Calculated properties

When the aqueous cleavage of the Zr-O bond of Zr(OH)3-OZr(OH)3 (a cluster model of ZrO2) by H3PO4 (3 further explicit waters, etchant at 1 mol/L, a path on which the metal first binds the new group) is calculated with ωB97M-V/C-PCM//B3LYP-D4 (remark: this method missed its lab check; the change with temperature is unreliable; the metal has fewer neighbors than in many solids, so may react far more easily than its film; the metal may hold too few waters; ωB97M-V's barriers on metals are below measured ones; forms with a further bridge, which can be much lower, were left out), the log10 of the Eyring rate per bond in s⁻¹ (80 °C, 1 mol/L of etchant) is 4.2 and the log10 of the Eyring rate per bond in s⁻¹ (160 °C, 1 mol/L of etchant) is 5.6.
We ran HSE06-D3(BJ)//r2SCAN+rVV10 on the etch step (*O)3SiF + CHF3(g) → (*O)2SiF2 + *OCHF2 (CHF3 breaking the Si-O back bond) on a-SiO2 with 4.1 F atoms/nm² (attack on the 1.64 Å bond of the Si with pre-reaction bonds to F (1.56 Å) and O (1.61, 1.62, 1.64 Å), in a cell of 1.45 nm²) (remark: one edge is a state of the slab's back; one patch of a glass that a learned potential made; one site of one small amorphous model; the surface is metastable, as it has a lower form) and found that its calculated gap of the thin slab with its surface states (before the step) is 7.63 eV, its highest occupied level of the slab (before the step, relative to vacuum) is -9.82 eV, its lowest unoccupied level of the slab (before the step, relative to vacuum) is -2.19 eV, its calculated gap of the thin slab with its surface states (at the transition state) is 3.71 eV and its calculated gap of the thin slab with its surface states (with the products adsorbed) is 7.74 eV.
When the O atom (of those within 4 Å) whose 1s level changes most at an O vacancy holding one H (charge -1; with two electrons trapped on metals) in amorphous In-Ga mixed oxide with a molar In-to-Ga ratio of 2:1 is calculated with r2SCAN ΔSCF (remark: not checked against measurements; a learned potential made the glass; without the cell's charged background, about 0.2 eV higher per unit of positive charge; most sites may ionize in a larger cell; some sites aren't minima in HSE06; some sites include a lasting rearrangement of the glass; most sites are probably less stable than at charge +1), the core-level O 1s binding-energy shift (relative to its element's mean in the defect-free film, mean over the 5 sites where it's bonded to 1 In and 2 Ga) is 0.03 eV.
We ran ωB97M-V/SMD//B3LYP-D4 on the reaction in which H2O2 oxidizes the Si-Si bond of the silicon model cluster SiH(SiH3)2-SiH3 in water (reactants plus 4 explicit H2O, etchant conc. 1 M, multistep oxidative route) (remark: this method missed its lab check) and found that its gas-phase electronic part of the Gibbs energy barrier at 25 °C is 84.8 kJ/mol, its continuum solvation part of the Gibbs energy barrier at 25 °C is -7.2 kJ/mol, its zero-point part of the Gibbs energy barrier at 25 °C is 1.8 kJ/mol, its thermal enthalpy part of the Gibbs energy barrier at 25 °C is -2.4 kJ/mol and its entropic (-TΔS) part of the Gibbs energy barrier at 25 °C is 57.8 kJ/mol.
We ran LC-ωPBE-D3(BJ)/SMD//B3LYP-D4 with no outer waters and a literature proton hydration energy on the reaction [Cd(C2H3O2)(H2O)6]⁺ ⇌ [Cd(C2H3O2)(OH)(H2O)3] + 2 H2O + H⁺ in aqueous solution (ligand, in any protonation state: acetate) (remark: the same calculation in ωB97M-V/SMD missed its lab check; the method's mean absolute error on like measurements is 4.1 log units) and found that its pKa at 25 °C is 7.6.
We ran r2SCAN+rVV10//rev-vdW-DF2 on the reaction Al(CH3)2(Cp)* → Al(CH3)(Cp)* + CH3* on Al/Cu-terminated θ-CuAl2(101) (remark: the same calculation in rev-vdW-DF2 missed its lab check) and found that its activation barrier from the adsorbed reactant is 0.13 eV and its energy of the transition state relative to the gas-phase reactant is -1.32 eV.
We ran rev-vdW-DF2 on RuO4(a) → RuO3(a) + O(a) on RuAl(110)-Al/Ru (remark: this method missed its lab check; it probably has a faster way to split; further bonds break past the saddle) and found that its activation barrier from the adsorbed reactant is 0.34 eV and its energy of the transition state relative to the gas-phase reactant is -6.02 eV.
We ran r2SCAN on HSE06 geometries on the Ga-vacancy pair (Ga_Si–Va_Si) in zinc blende SiGe (an ordered alloy, charge 0, spin 1/2, about C1 symmetry, nucleus: Ge with 3 Si at 2.40 to 2.41 Å, with the most spin) (remark: the isotropic part lacks core polarization) and found that its isotropic ⁷³Ge hyperfine coupling a is -126 MHz and its axial ⁷³Ge hyperfine coupling b (A∥ = a + 2b) is -18.3 MHz.
We ran r2SCAN molecular dynamics on a primary knock-on sulfur atom in MoS2 (2H stacking, PKA with 3 bonded Mo, 150-atom cell, 0 K, lattice from r2SCAN+rVV10, launched along [0.8 -1 0.2 -0.14] (60° from a bonded neighbour), path 1.4 Å from the S atom 2.8 Å in front, one trajectory with 13.1 eV recoil energy) and found that its kinetic energy of the struck atom (at 442.99 fs) is 0.04 eV.
We ran r²SCAN on an O atom (bonded to 2 In and 1 Zn; 2.86 Å from the defect) at interstitial H (charge +1; as a hydroxyl; nearest metals Zn at 2.5 Å, In at 2.7 Å, Zn at 3.0 Å, Zn at 3.1 Å and Ga at 3.4 Å) in a-InGaZnO4 (low density, 5.24 g/cc) (remark: such values missed their lab check; a learned potential made the glass; includes a lasting rearrangement of the glass) and found that its quadrupole coupling C_Q of ¹⁷O is 3.92 MHz and its field-gradient asymmetry η is 0.04.
When InAlP2 (P-4m2) with a substitutional Mg concentration of 6.8×10²⁰/cm³ (6.25% of Al lattice sites) (chemically ordered alloy, periodic neutral impurities, r2SCAN lattice of the undoped host, spin-orbit coupling neglected) is calculated with LAK on r2SCAN geometries (remark: the same calculation in HSE06 missed its lab check), the optical effective mass of the holes is 0.724 m_e and the unscreened plasma energy is 1.14 eV.
We ran HSE06 on r2SCAN geometries on a Ga atom (with a share of the trapped electrons; neighbours O at 1.89, 1.90 and 1.93 Å; nearest metal Zn at 2.53 Å; 1.65 Å from the defect) at an O vacancy (charge 0; the missing O was bonded to 1 In, 1 Ga and 1 Zn; nearest metals Zn at 1.5 Å, Ga at 1.7 Å, In at 2.5 Å, In at 3.1 Å and Ga at 3.4 Å) in non-crystalline In–Ga–Zn oxide with [In]:[Ga]:[Zn] = 3:2:1 (remark: such values missed their lab check; a learned potential made the glass) and found that its quadrupole coupling C_Q of ⁷¹Ga is -18.3 MHz and its field-gradient asymmetry η is 0.16.
When the Ga-Zr pair (Ga_Al–Zr_Al) in alpha-Al2O3 in R-3c (charge 0, spin 1/2, about C1 symmetry, nucleus: Al with 6 O at 1.84 to 2.01 Å, 3.5 Å from the atom with the most spin) is calculated with HSE (remark: this charge is never the stable one; the isotropic part lacks core polarization), the isotropic ²⁷Al hyperfine coupling a is 24.1 MHz and the axial ²⁷Al hyperfine coupling b (A∥ = a + 2b) is 1.38 MHz.
When an O atom (bonded to 1 P at 1.66 Å and 1 Si at 1.68 Å with an angle of 148°; bonded to the added P; at the interface) at a Si dangling bond (backed by two Si and one O) with P in place of the Si (charge 0; 0.4 Å into the Si from the interface) in a stack of Si(001) with an overlayer of HfO2 is calculated with HSE06 ΔSCF (remark: atoms' shifts narrowly missed their lab check; one small model of the interface), the core-level O 1s binding-energy shift (relative to the mean line inside the amorphous HfO2 without the defect) is 1.12 eV.
We ran r2SCAN+rVV10 on the reaction F* + SiF3* → SiF4 (ligand's removal by a reducing agent's fragment; following SiF4 → SiF3* + F*; the grafted Si is bonded to three Ta of the surface) on pristine Ta(110) surface (lateral cell area of 1.23 nm²) (remark: not checked against measurements; other bonds change too) and found that its reverse barrier (from the adsorbed products) is 1.05 eV.
We ran HISS on Re on Ti's site in tetragonal SrTiO3 in I4/mcm (net spin 0 μB at charge +3 and 1 μB at charge +2) (remark: depends on the cell's size; may include a distortion of the host itself; this method missed its lab check) and found that its transition level above valence band (+3/+2) is 2.26 eV and its transition level below conduction band (+3/+2) is 1.80 eV.
We ran RPBE+D4 on germanium at the coincidence interface joining Cu(111) to a graphene bilayer (area per solute 0.66 nm², commensurate at 12:13 surface cells, twist angle of 16.1°, in-plane strains of -1.5% and -1.5% in the graphene) (remark: not checked against measurements; an idealized interface, with no sites tried inside the graphene) and found that its segregation energy from a substitutional site in bulk Cu (negative if bound) (most stable site) is -0.73 eV.
When the Sc-Zr pair (Sc_Hf–Zr_Hf) in monoclinic HfO2 (charge 0, spin 1/2, about C1 symmetry, nucleus: O with 3 Hf at 2.04 to 2.18 Å, 2.71 Å from the atom with the most spin) is calculated with HSE (remark: the sign means little, as η is near 1), the quadrupole coupling eQVzz/h of ¹⁷O is -1.43 MHz and the field-gradient asymmetry η is 0.98.
We ran r²SCAN on InAs in F-43m (under equibiaxial tensile strain in the (110) plane, relaxed along the normal) and found that its strain normal to the plane (at 0.8% biaxial strain) is -0.5 %, its strain normal to the plane (at 2% biaxial strain) is -1.3 %, its strain normal to the plane (at 4% biaxial strain) is -2.3 %, its strain normal to the plane (at 6% biaxial strain) is -3.1 %, its strain normal to the plane (at 8% biaxial strain) is -3.8 % and its strain normal to the plane (at 10% biaxial strain) is -4.5 %.
We ran HSE06 on r2SCAN geometries on a Zn atom (bonded to 4 O at 1.89 to 1.96 Å) in non-crystalline In–Ga–Zn oxide with [In]:[Ga]:[Zn] = 10:1:1 (quenched, defect-free, sample ID 6) (remark: such values missed their lab check; a learned potential made the glass; the sign means little, as η is near 1) and found that its quadrupole coupling C_Q of ⁶⁷Zn is 20.5 MHz.
We ran r2SCAN+rVV10 on Pt(MeCp)Me3 adsorbed on Si(100)-(2×1), with one NH2 and one H on each dimer, and every NH2 on the same side of the row (coverage 0.85 × 10¹⁴ cm⁻², molecular state) and found that its deformation energy of the surface is 0.01 eV, its deformation energy of the adsorbate is 0.02 eV, its interaction energy of the deformed adsorbate and surface is -0.68 eV and its nonlocal dispersion term of the adsorption energy is -0.46 eV.
When the Al-Nb pair (Al_Sn–Nb_Sn) in cassiterite (SnO2) (charge +1, spin 1/2, about Cs symmetry, nucleus: O with 1 Al at 1.93 Å and 2 Sn at 2.10 Å, 2.69 Å from the atom with the most spin, mean of 2 alike) is calculated with r2SCAN on HSE06 geometries, the quadrupole coupling eQVzz/h of ¹⁷O is 5.08 MHz and the net spin on the atom (in its Voronoi cell) is 0.074 electrons.
We ran B3LYP-D4/C-PCM with 12 explicit outer waters on [Pb(C2HO4)(H2O)2]⁺ in aqueous solution (seesaw, singlet, ligand bound by 2 carboxyl O, protonated at carboxyl O; ligand, in any protonation state: oxalate) and found that its mean bond length from Pb to the ligand's carboxyl O is 2.530 Å, its mean bond length from Pb to water is 2.451 Å, its number of hydrogen bonds donated to the outer waters is 5 and its number of hydrogen bonds accepted from the outer waters is 5.
We ran rev-vdW-DF2 on H2* + I* → HI* + H* on the Mo/Si-terminated (110) surface of tetragonal MoSi2 (remark: not checked against measurements) and found that its reaction energy (each species adsorbed separately) is 1.32 eV.
We ran HSE06-D3(BJ)//r2SCAN+rVV10 on the etch reaction PdCl2(s) + 2 CF3COOH(g) → Pd(CF3COO)2(g) + 2 HCl(g) of PdCl2(s) in Pnnm (remark: only r2SCAN+rVV10 has a lab check's verdict) and found that its overall reaction energy per atom removed is 2.89 eV.
We ran r2SCAN+rVV10 on a free-standing (101) film of 5 cation layers cut from polar orthorhombic (Pca21) ZrO2 (polar axis c, bare) (remark: not checked against measurements; it may have no barrier to the lower form; only metastable) and found that its polar displacement in the film's middle as a share of the bulk's (along the bulk's direction) is 75 %, its polar displacement of the cations relative to the anions in the film's middle (in-plane magnitude) is 0.254 Å and its polar displacement of the cations relative to the anions in the film's middle (toward the positive face) is 0.076 Å.
When Be on Si's site next to interstitial F in 4H-SiC in P63mc (4H polytype, charge -1, on the Si site with 4 C at 1.89 to 1.90 Å, atom: C with 1 F at 1.46 Å and 3 Si at 1.86 to 1.88 Å, 1.5 Å from the defect) is calculated with PBEsol ΔSCF on r2SCAN geometries (remark: such values missed their lab check), the core-level C 1s binding-energy shift (relative to the same site in the perfect crystal) is 1.51 eV and the core-level C 1s binding-energy shift (relative to the mean over C's sites in the perfect crystal) is 1.48 eV.
When an H atom (neighbours Zn at 1.71 Å (which has 3 O), Zn at 1.73 Å (4 O); nearest O at 2.61 and 2.62 Å) at an O vacancy with one H 2.1 Å away (charge 0; as H on metal; the missing O was bonded to 4 Zn; the metals nearest to the vacant site are Zn at 1.9 Å, Zn at 2.0 Å, Zn at 2.1 Å, Zn at 2.4 Å and Zn at 2.7 Å) in amorphous In-Zn mixed oxide with a molar In-to-Zn ratio of 1:5 is calculated with LAK on r2SCAN geometries (remark: a learned potential made the glass; it may ionize in a larger cell; this form is never the stable one in HSE06), the net s spin on the atom (in its PAW sphere) is 0.012 electrons.
When an added sulfur atom in amorphous Ti35Si22N43 (zero-point energy omitted, average of the model structures) is calculated with PBEsol on rescaled r2SCAN geometries (remark: not checked against measurements; a site's energy may be too low, if the glass itself settled; a most stable site has a host atom moved to another place, and a lower one may have been missed; the glass itself settled at a site, which makes this unsure; a learned potential made the glass), the solution energy at the most stable site (per atom, from triplet S2 gas) is -2.41 eV.
When Ca on Ga's site next to S on N's site in wurtzite GaN in P63mc (charge +1, spin 1/2, about Cs symmetry, nucleus: Ca with 4 N at 2.18 to 2.53 Å and 1 S at 2.53 Å, part of the defect, 2.22 Å from the atom with the most spin) is calculated with HSE (remark: the isotropic part lacks core polarization), the isotropic ⁴³Ca hyperfine coupling a is -12.1 MHz and the axial ⁴³Ca hyperfine coupling b (A∥ = a + 2b) is -7.85 MHz.
When the etch step (*N)3Si(NH2) + HCl(g) → (*N)2SiCl(NH2) + *NH (HCl breaking the Si-N back bond) on β-Si3N4(10-10) with a mixed termination of 4.5 NH2 nm⁻² and 4.5 NH nm⁻² (1.32 nm² slab model) is calculated with transition-state theory on rev-vdW-DF2//r2SCAN+rVV10 (remark: r2SCAN+rVV10 missed its lab check on barriers; a higher saddle may lie on the way; the saddle covers only a later part of the step), the log10 of the rate of crossing the barrier in s⁻¹ (from the gas at 1 Torr, per free site, 600 °C) is -2.5.
We ran optB88-vdW//rev-vdW-DF2 on the reaction Cu(hfac)(vtms)* → Cu(hfac)* + vtms* on Al/Cu-terminated η2-CuAl(001) (axes b < c < a) (hfac: hexafluoroacetylacetonate, vtms: vinyltrimethylsilane, SiC5H12) (remark: this method puts whole depositions too far uphill) and found that its reaction energy (each species adsorbed separately) is -0.65 eV.